DFT results

[r2SCAN+rVV10] (101)-oriented α-cristobalite SiO₂ with 2.4 O–TMS and 2.4 OH surface groups per 100 Å², band of the O-H stretch of OH bonded to Si (3 modes per cell), computational cell 1.6 nm² in area (remark: such values missed their lab check in r2SCAN+rVV10; one of several forms of this termination): lowest harmonic normal-mode frequency within the band = 3786 cm⁻¹, harmonic wavenumber of the highest mode in the band = 3800 cm⁻¹
[r2SCAN+rVV10] β-Si₃N₄(0001) (NH₂: 6.0 nm⁻², NH: 6.0 nm⁻²), band of the C-C stretch of CH bonded to two C and Hf (the higher in wavenumber of 2 such; 2 modes per cell) at the reacting site after the step N-H* + HfCp(NMe2)3 → N-Hf(C5H5)(NMe2)2* + HNMe2, computational cell 1.5 nm² in area (remark: such values missed their lab check in r2SCAN+rVV10; the product may have lower forms): lowest harmonic normal-mode frequency within the band = 1390 cm⁻¹, harmonic wavenumber of the highest mode in the band = 1395 cm⁻¹
[r2SCAN+rVV10] TiN(111), with a full layer of NH in the places of the next N, band of the bend of NH bonded to three Ti (the highest in wavenumber of 3 such; 3 modes per cell), computational cell 0.9 nm² in area (remark: such values missed their lab check in r2SCAN+rVV10; an idealized termination): lowest harmonic normal-mode frequency within the band = 690 cm⁻¹, harmonic wavenumber of the highest mode in the band = 695 cm⁻¹
[r2SCAN+rVV10] otherwise H-covered Si(001)-2×1, band of the antisymmetric Si-H stretch of SiH3 bonded to Ge (2 modes per cell) at the reacting site after the step Si2H6(g) → SiH3* + SiH3* (at neighbouring atoms of two dimers in one row (bare Si and bare Ge)), 2.4 nm² cell (remark: the product may have lower forms): lowest harmonic normal-mode frequency within the band = 2215 cm⁻¹, harmonic wavenumber of the highest mode in the band = 2220 cm⁻¹
[r2SCAN+rVV10] bare monoclinic HfO2(-111), band of the umbrella of CH3 bonded to Si (3 modes per cell) at the reacting site after the step SiMe3(NMe2) → SiMe3* + NMe2*, 1.3 nm² cell (remark: such values missed their lab check in r2SCAN+rVV10; the product may have lower forms): lowest harmonic normal-mode frequency within the band = 1256 cm⁻¹, harmonic wavenumber of the highest mode in the band = 1270 cm⁻¹, harmonic frequency ω seen with the IR field perpendicular to the surface plane = 1268 cm⁻¹, harmonic vibrational wavenumber for polarisation in the surface plane = 1258 cm⁻¹
[r2SCAN+rVV10] adsorbate-free α-Al₂O₃(0001), band of the rock of CH3 bonded to Si (mixed with the antisymmetric Si-C stretch of CH3 bonded to Si; the 3rd highest in wavenumber of 3 such; 2 modes per cell) at the reacting site after the step SiMe3(NMe2) → SiMe3* + NMe2*, computational cell 1.4 nm² in area (remark: such values missed their lab check in r2SCAN+rVV10; the product may have lower forms): lowest harmonic normal-mode frequency within the band = 702 cm⁻¹, harmonic wavenumber of the highest mode in the band = 730 cm⁻¹
[r2SCAN+rVV10] bare Cu(111), band of the antisymmetric deformation of CH3 bonded to C (2 modes per cell) at the reacting site after the step EtSH → SEt* + H* (EtSH dissociates at a bond to H), 0.9 nm² cell (remark: such values missed their lab check in r2SCAN+rVV10; the product may have lower forms): lowest harmonic normal-mode frequency within the band = 1462 cm⁻¹, harmonic wavenumber of the highest mode in the band = 1470 cm⁻¹
[r2SCAN+rVV10] Ge(100)-(2×1) surface made up of H–Ge–Ge–OH dimers with all OH groups on one side of the row, band of the rock of CH3 bonded to C (mixed with the rock of CH3 bonded to N; the highest in wavenumber of 3 such; 4 modes per cell) at the reacting site after the step O-H* + Hf(NEtMe)4 → O-Hf(NEtMe)3* + HNEtMe, computational cell 1.3 nm² in area (remark: the product may have lower forms): lowest harmonic normal-mode frequency within the band = 1073 cm⁻¹, harmonic wavenumber of the highest mode in the band = 1095 cm⁻¹